First-principles data

The recoil ejection of C from the surface of bare 4H-SiC(11-20) (C atom 1.56 Å below the topmost atom, with 4 C-Si bonds to the surface, 17.77 eV recoil along the outward surface normal, 1.07 nm² cell, 0 K, single trajectory) was studied in r2SCAN molecular dynamics, where its normal kinetic energy of the C atom at 3.26 fs equals 15.01 eV, its normal kinetic energy of the C atom at 6.99 fs equals 9.49 eV, its normal kinetic energy of the C atom at 11.15 fs equals 6.13 eV, its normal kinetic energy of the C atom at 16.76 fs equals 4.21 eV, its normal kinetic energy of the C atom at 23.16 fs equals 3.54 eV and its normal kinetic energy of the C atom at 29.9 fs equals 3.35 eV.
The recoil ejection of C from the surface of diamond(111), with one H on each top C atom (C launched straight out along the surface normal, E_recoil = 25.55 eV, 4×C-C bonds, 1.59 Å under the highest atom, A = 0.88 nm², T = 0 K, one run) was studied in r2SCAN molecular dynamics, where its normal kinetic energy of the C atom at 2.73 fs equals 21.59 eV, its normal kinetic energy of the C atom at 5.81 fs equals 16.24 eV, its normal kinetic energy of the C atom at 8.79 fs equals 11.21 eV, its normal kinetic energy of the C atom at 13.24 fs equals 6.88 eV, its normal kinetic energy of the C atom at 18.89 fs equals 3.22 eV and its normal kinetic energy of the C atom at 27.67 fs equals 1.23 eV.